Computed values

r2SCAN meta-GGA run on InGaZnO4 in a low-density amorphous state at 5.53 g/cm³, O atom (bonded to 2 In and 1 Zn; 3.31 Å from the defect) at an O vacancy (charge 0; the missing O was bonded to 3 In; nearest metals In at 1.8 Å, In at 2.3 Å, In at 2.3 Å, Ga at 3.6 Å and Zn at 3.6 Å) (remark: such values missed their lab check; a learned potential made the glass) finished: ¹⁷O quadrupolar coupling constant C_Q = 5.76 MHz, asymmetry parameter of the nuclear quadrupole interaction = 0.22